Within SevenNet-l3i5 (machine-learned potential), Sb substituting for Si in SiO2 (space group R32) (1 in 9) is found to have a ΔE_sub of 5.84 eV. Within GGA-PBE, the (110) face of zircon-type lutetium phosphate (space group #141) (7.2 Å film) is found to have an ionisation energy of 7.43 eV.